DFT results

Crystal; Space group; Theory; Remark; Formation energy referenced to the P4/nmm phases of ZrSiS and HfSiS [meV per atom]
tetragonal HfZr₃Si₄S₄; I4mm, no. 107; B3LYP; doubtful: it includes the strain energy of another functional's geometry; 4.591
orthorhombic HfZrSi₂S₂; Imma, no. 74; HSE06 hybrid DFT; doubtful: it includes the strain energy of another functional's geometry; 0.496